Simulation summary

formula, symmetry, theory, net moment [μB per atom]
orthorhombic Sr₃NiO₅, Pmm2, r2SCAN+U, 0.00
orthorhombic Co₂Li₄Na₂O₅, Pmn2₁, r2SCAN+U, 0.00
rhombohedral Al₄Ni₃Mn, R-3m, DFT-r2SCAN, 0.00
LuScVFe3, P213, DFT-r2SCAN, 0.50